With optB88-vdW//rev-vdW-DF2, we obtain for the decomposition of surface-bound MoOF to surface-bound MoF and O on Mo(110) with 8.9 coadsorbed C atoms per nm² (A = 1.12 nm²) (remark: the same calculation in rev-vdW-DF2 missed its lab check on clean surfaces' barriers; the surface itself rearranges; the layer rearranges into a higher form than its reference, and a lower one may exist; the layer has a lower arrangement that the search missed; may include a further rebuilding of the surface) a reverse activation barrier from the separately adsorbed products of 0.96 eV. Calculations on the surface step N2H4* + Cl* → NH2NH* + HCl* on an Ru(0001) slab carrying 6.9 preadsorbed Cl atoms per nm² (A = 1.02 nm²) with rev-vdW-DF2 (remark: this method missed its lab check on clean surfaces' barriers; an adsorbed state may be short-lived; the barrier may be too high, as the path starts above the reactants' lowest state) yield a reverse activation barrier from the separately adsorbed products of 0.45 eV.